Calculated properties

HSE06 predicts that a neutral In-on-Te antisite defect (site 2 of 3) in Ba₂InTe₄ (#11) (28-atom host supercell) (remark: doubtful) has a DOS within ~0.4 eV of E_F of 0.128 states/eV per atom. r²SCAN gives YRh₂Sn (#194) a DOS within ~0.4 eV of E_F of 0.703 states/eV per atom. r²SCAN predicts that Te substituting for Sb in CaCuSb (P63/mmc) (1 in 8) has a DOS within ~0.4 eV of E_F of 0.324 states/eV per atom. rSCAN gives a neutral Hf-site vacancy in Hf₂IrAl₃ (#166) (24-atom host supercell) a DOS within ~0.4 eV of E_F of 0.598 states/eV per atom. r²SCAN+SOC gives ordered Ba₀.₅Sr₀.₅Cd (#160) a DOS within ~0.4 eV of E_F of 0.893 states/eV per atom. HSE06 gives a neutral Y-on-Sc antisite defect (next to 12 Sc) in YSc₄ (#139) (25-atom host supercell) a DOS within ~0.4 eV of E_F of 1.430 states/eV per atom. r²SCAN gives S-site O in Ca₂BiS (#166) (substituted fraction x = 1/7) a DOS within ~0.4 eV of E_F of 0.176 states/eV per atom. HSE06 predicts that CrPd₃Au₂ (#10) has a DOS within ~0.4 eV of E_F of 0.296 states/eV per atom and a highest spin magnetic moment among all atomic sites of 3.648 Bohr magnetons. PBEsol gives Ge-site Ga in Ba₂Mg₆Ge₃ (#157) (substituted fraction x = 1/9) a DOS within ~0.4 eV of E_F of 0.406 states/eV per atom. r²SCAN gives C-site B (next to 3 Mo and 3 Ta) in Ta₂Mo₅C₃N₄ (#187) (11.1% B substitution) a DOS within ~0.4 eV of E_F of 0.424 states/eV per atom. r²SCAN gives Sc₄Rh₂NiGa (#166) a DOS within ~0.4 eV of E_F of 0.550 states/eV per atom. PBEsol gives Ge-site Sc in CuAl2-type iron digermanide (substituted fraction x = 1/16) a DOS within ~0.4 eV of E_F of 0.557 states/eV per atom, a spin polarisation near the Fermi level of -28.65 %, a net μ_spin per cell of 7.954 Bohr magnetons and a highest spin magnetic moment among all atomic sites of 1.313 Bohr magnetons. LDA predicts that Nb₂CrB₂ (#127) has a DOS within ~0.4 eV of E_F of 0.355 states/eV per atom. HSE06 predicts that Ti-site Ta in TiPdSi (#189) (substituted fraction x = 1/9) has a DOS within ~0.4 eV of E_F of 0.346 states/eV per atom. r²SCAN+D3(BJ) gives Ta₃Te₂ (#139) a DOS within ~0.4 eV of E_F of 0.526 states/eV per atom. LDA predicts that Sb substituting for Si in A15 Mo3Si (Pm-3n) (1 in 8) has a DOS within ~0.4 eV of E_F of 0.506 states/eV per atom.